monoclinic B₄C (boron carbide) in No. 8, gold interstitial / hybrid DFT (HSE06) (remark: this charge state isn't settled) / distance between Au and its nearest neighbor B in the +1 charge state 2.00 Å / distance between Au and its nearest neighbor B in the -3 charge state 1.92 Å
zincblende indium phosphide, diffusion of interstitial potassium, path: the lowest for long-range travel, charge +1 / DFT (PBEsol) (remark: the same calculation in r2SCAN missed its lab check) / volume of migration, defined as +∂E_m/∂p 6.2 Å^3 / slope of migration energy vs. tensile biaxial strain in the (001) plane -23 meV/% / minimum strain derivative of the migration barrier over orientations, uniaxial stress along [110] (tensile strain positive) -56 meV/% / maximum strain derivative of the migration barrier over orientations, uniaxial stress along [110] (tensile strain positive) 33 meV/%
Gd-doped polar orthorhombic HfO₂ (Pca2₁) with Gd on 6.25% of cation sites and charge-compensating vacancies on 1.56% of O sites, (001)-oriented film at 0% epitaxial strain, biaxial, one Hf₃₀Gd₂O₆₃ special quasirandom structure, uniform switching in which polar layers become spacers and vice versa / r²SCAN+rVV10 (remark: this method missed its lab check; real films switch at far lower fields) / ideal coercive field from the steepest point of the switching energy profile, forward 16.7 MV/cm / backward intrinsic coercive field (maximum-slope estimate from the switching path) 13.4 MV/cm
IrO(CH₂CHCH₂)* → IrO* + CH₂CHCH₂* on Ir(100) / r²SCAN+rVV10//rev-vdW-DF2 (remark: this method puts whole depositions too far uphill) / ΔE of reaction with adsorbates at infinite separation -1.03 eV